{"compound": "K2PuCl6", "space_group": "C2/m", "system": "(110) surface, 5.9 Å film", "method": "MACE-MPA-0 (machine-learned potential)", "specific surface energy [J/m2]": 0.00}
{"compound": "MgY3O (magnesium yttrium oxide)", "space_group": "#166", "system": "Cd substitutional on Mg (Cd(Mg)), on 1 of 7 sublattice sites", "method": "r²SCAN", "electronic density of states near the Fermi level (within about 0.4 eV) [states/eV per atom]": 0.583}
{"compound": "CuAl7 intermetallic", "space_group": "#1", "system": "neutral Al vacancy defect (Vac(Al)) (next to 10 Al and 2 Cu), 32 atoms per supercell", "method": "GGA-PBEsol", "electronic density of states near the Fermi level (within about 0.4 eV) [states/eV per atom]": 0.363}
{"compound": "RuNi2Cu intermetallic", "space_group": "#123", "method": "OFR2", "remark": "doubtful: it includes the strain energy of another functional's geometry", "E_form [eV per atom]": 0.08}
{"compound": "Mo6PtAl intermetallic", "space_group": "#115", "system": "neutral Mo-on-Pt antisite defect (Mo(Pt)), 32 atoms per supercell", "method": "rVV10", "electronic density of states near the Fermi level (within about 0.4 eV) [states/eV per atom]": 0.723}
{"compound": "LiNbO3-type zinc metatitanate", "space_group": "#161", "system": "C substitutional on Zn (C(Zn)), on 1 of 8 sublattice sites", "method": "PBEsol+DMFT", "largest paramagnetic-state d-shell local moment at long times [μ_B]": 0.565, "maximum short-time (τ = 0) d-shell moment [μ_B]": 1.283}
{"compound": "lanthanum yttrium sulfide (LaYS3)", "space_group": "#11", "system": "As substitutional on S (As(S)) (5-fold site), on 1 of 24 sublattice sites", "method": "HSE", "cell parameter a [angstrom]": 7.922, "b [angstrom]": 4.021, "lattice parameter c [angstrom]": 7.940, "average distance from the dopant site to its 5 nearest neighbors [angstrom]": 2.998, "relative change in volume per atom [%]": 0.690}
{"compound": "YbPd2Si (ytterbium palladium silicide)", "space_group": "#62", "method": "GGA-PBEsol", "E_form [eV per atom]": -0.92}
{"compound": "LaFeAl4 intermetallic", "space_group": "#51", "method": "HSE", "electronic density of states near the Fermi level (within about 0.4 eV) [states/eV per atom]": 0.421}
{"compound": "Mo6CoIr intermetallic", "space_group": "#200", "method": "GAM", "net magnetic moment μ [Bohr magnetons per atom]": 0.35}
{"compound": "RhCoAl2", "space_group": "Fm-3m", "method": "MS-B86bl", "electronic density of states near the Fermi level (within about 0.2 eV) [states/eV per atom]": 0.336, "avg. Fermi velocity vF [10⁵ m/s]": 3.876}
{"compound": "L12 TiPt3", "space_group": "#221", "system": "Gd substitutional on Ti (Gd(Ti)), on 1 of 8 sublattice sites", "method": "HSE", "electronic density of states near the Fermi level (within about 0.4 eV) [states/eV per atom]": 0.206, "spin polarisation of the electronic states near the Fermi level [%]": 1.47, "net spin magnetisation per cell [μ_B]": 6.985, "maximum site-projected spin moment [μ_B]": 7.008}
{"compound": "CrCoB (chromium cobalt boride)", "space_group": "#69", "system": "(110) surface plane, 5.3 Å thick film", "method": "GGA-PBEsol", "electronic density of states near the Fermi level (within about 0.2 eV) [states/eV per atom]": 1.037, "spin polarisation of the electronic states near the Fermi level [%]": 4.41, "maximum site-projected spin moment [μ_B]": 1.255}
{"compound": "Ca4PdAg intermetallic", "space_group": "#123", "method": "GGA-PBEsol", "electronic density of states near the Fermi level (within about 0.4 eV) [states/eV per atom]": 0.559}
{"compound": "Ba2Pt3Ga", "space_group": "Pmm2", "method": "r²SCAN", "cell parameter a [angstrom]": 4.316, "b [angstrom]": 4.609, "lattice parameter c [angstrom]": 7.896}
{"compound": "BaAuZn2Si", "space_group": "I4mm", "system": "(100) surface, 4.4 Å film", "method": "LDA", "electron work function [eV]": 2.70}